formula  symmetry  method  result
orthorhombic ClO4Tl  Pnma  r2SCAN  elastic tensor component C11 28.6 GPa; elastic tensor component C12 22.8 GPa; elastic tensor component C13 12.1 GPa; elastic tensor component C22 29.5 GPa; elastic tensor component C23 13.1 GPa; elastic tensor component C33 34.5 GPa
monoclinic AlCl6Co  C2  r2SCAN+U+rVV10 shifted to the HSE06 gap  n(589 nm, E ⊥ ab) 2.00; refractive index n along [100] at λ = 589 nm 2.12; n (E ∥ b, λ = 589 nm) 2.12
rhombohedral K2MgO6Se2  R-3m  r2SCAN  average Bader charge of K 0.87 e; average Bader charge of Mg 1.77 e; average Bader charge of Se 1.99 e; average Bader charge of O -1.25 e
LiMgGaF6  P42nm  r2SCAN  E_form -3.3 eV/atom
rhombohedral MgSeO3·6H2O  R3  r2SCAN+rVV10  density of states effective mass for electrons 6.6 m₀; effective density of states in the conduction band at 300 K 4.3e+20 cm^-3; ΔE to next CB 0.09 eV; effective mass (holes) 9.5 m₀; DOS effective mass m*_DOS (holes) 24 m₀; effective density of states in the valence band at 300 K 2.9e+21 cm^-3
Ta4SiC2As  P-6m2  r2SCAN  plasma frequency ωp 4.26 eV; rms Fermi velocity ⟨v_F²⟩^(1/2) 6.48 ×10⁵ m/s; ρ0λ product 18.5 ×10⁻¹⁶ Ω m²; smallest intraband plasma frequency 4.09 eV; maximum Drude plasma frequency 4.58 eV; ρλ along the most favorable axis 15.6 ×10⁻¹⁶ Ω m²
La2Pd3CuZn4  P-4m2  r2SCAN  calculated E_gap 0.0 eV
Sc2NiSi  Amm2  r2SCAN  bulk resistivity times mean free path along the axis where the product is largest 79.4 ×10⁻¹⁶ Ω m²